Simulation summary

Calculations on BGa2N3 in Imm2, #44 (at 5 GPa) with DD-RSH-CAM yield a calculated lowest direct bandgap of 4.771 eV.